Q: What does r²SCAN give for RbBrF6 (R-3m, No. 166)?
A: The volume is 16.2 Å³/atom.

Q: What does r²SCAN+D3(BJ)-ATM give for the (11-20) surface plane of Ga3N2P (P3m1, No. 156) (10.2 Å film)?
A: The EA is 4.31 eV.

Task: estimate the r²SCAN+D4 result for Na substituting for Mg in wurtzite MgSe (P63mc) (1 in 18).
Answer: net spin magnetisation per cell 1 μ_B and maximum atom-resolved spin moment 0.149 μ_B

Q: What does r²SCAN give for the (0001) surface plane of Mg3ZnAl3 (P63/m, No. 176) (11.7 Å film)?
A: The specific surface energy is 0.74 J/m².

Task: estimate the PBEsol result for ZrTaSi (P-62m).
Answer: volume 17.5 Å³/atom

Q: What does r²SCAN give for W substituting for Mo in ZrMo2O8 (C2/c) (1 in 8) (remark: doubtful)?
A: The substitution energy E_sub is -0.75 eV.

Q: What does r²SCAN0 give for sulfur incorporated on the oxygen sublattice (site 2 of 2) in Ca3RuO6 (R-3, No. 148) (1 in 24)?
A: The net spin magnetisation per cell is 8 μ_B.

Task: estimate the rev-vdW-DF2 result for a sheet of HgBr2 (P-3m1) (2 layers).
Answer: IP 7.07 eV